1. monoclinic Sc4SiS2 in C2/m: r²SCAN formation enthalpy -1.40 eV/atom
2. CuIn3Sb2Te2 in P-4m2: Boltzmann equation in r²SCAN+rVV10 proportion of κL due to wave-like phonon tunnelling at 300 K (Boltzmann equation, r2SCAN) 1.07 %, lattice thermal conductivity anisotropy ratio κ_max/κ_min at 300 K (BTE, r2SCAN) 1.29, 300 K lattice thermal conductivity (LTC) in the lowest-κ direction from r2SCAN Boltzmann transport calculations 5.83 W/mK, average phonon linewidth-to-frequency ratio at 300 K from the Boltzmann transport equation with r2SCAN 1.36 %, average lattice thermal conductivity at 300 K (r2SCAN+rVV10) 7 W/mK
3. tetragonal Li2TcF6 in P42/mnm: r²SCAN bulk modulus 56 GPa
4. monoclinic CaBiSe2Br in C2/m: r²SCAN total magnetic moment per atom 0.00 μ_B/atom
5. NiAs-type ScTe in P63/mmc: vdW-DF3-opt2 theoretical density 5.72 g/cm³, energy relative to the most stable decomposition products -20 meV/atom, DOS(EF) 0.79 per eV per atom; vs lab value: density 5.65 g/cm³ (hexagonal, 298 K)
6. monoclinic Hf2CoAs in P21/m: r²SCAN total magnetic moment per atom 0.00 μ_B/atom
7. BaAg6Ge2 in P4/mmm: r²SCAN+rVV10 total magnetic moment per atom 0.00 μ_B/atom
8. monoclinic Sr3Ni4As4 in C2/m: PBEsol (remark: relaxed again into space group Immm) square-wire resistivity ρ (w = 8 nm, T = 300 K) 62.1 μΩ cm
9. tetragonal FePd15Cu4 in P4/mmm: r²SCAN bulk modulus 180 GPa
10. tetragonal Cu2ZnSiSe4 (copper zinc silicon selenide) in I-42m: r²SCAN+rVV10 κL along the highest-κ direction at 300 K (r2SCAN, BTE) 6.19 W/mK
11. triclinic CaGa2Si2O8 in P-1: r²SCAN+rVV10 V/N 13.1 Å^3/atom
12. rhombohedral La6MoO12 in R-3: AMSET without the carriers' screening of phonons (r²SCAN's bands fitted to HSE06's, with spin-orbit coupling) electron mobility at 900 K (AMSET) 0.0 cm² V⁻¹ s⁻¹, AMSET power factor at 900 K and optimal electron doping 0.2 μW/(cm K²), AMSET-predicted Seebeck coefficient α at 900 K for 10¹⁹ cm⁻³ electron doping -614 uV/K, peak n-type ZT at 900 K with an assumed lattice thermal conductivity 0.02, second-best-axis μn at 900 K computed with AMSET 0.0 cm² V⁻¹ s⁻¹, Fröhlich scattering rate for electrons in the pristine material at 900 K 262.9 per ps
13. tetragonal YAgSb2 in P4/nmm: r²SCAN bulk modulus 70 GPa
14. tetragonal Na2HgGeTe4 in I-4: HSE06 theoretical band gap 1.68 eV
15. Y2Ni2Hg in Immm: r²SCAN, quasi-harmonic to first order mean linear thermal expansion coefficient at 300 K from r2SCAN 13.41 ppm/°C, r²SCAN mean coefficient of linear thermal expansion (CLTE) between 300 and 1000 K 14.0 ppm/°C, thermodynamic Gruneisen parameter γth at T = 300 K from the r2SCAN meta-GGA 1.76, r2SCAN thermal pressure coefficient at 300 K 3.67 MPa/K
16. tetragonal Zr5Si3 in I4/mcm: r²SCAN bulk modulus 133 GPa